Calculated properties

crystal & symmetry & functional & highest magnetic moment on any atom [Bohr magnetons] & μ_0M_s [T] & abs(P(E$_{F}$)) [%] & FM stabilisation energy against the most favourable competing order [meV per magnetic atom] \\
\hline
Nb$_{6}$O$_{11}$V$_{3}$ & P$\bar{3}$m1 & r²SCAN+U & 2.06 & 0.00 & 0.00 & -14 \\